DFT results

| Compound | System | Method | Volume [Å³ per atom] |
|---|---|---|---|
| alpha-PbBiVO₅ | at 10 GPa | r²SCAN | 13.4 |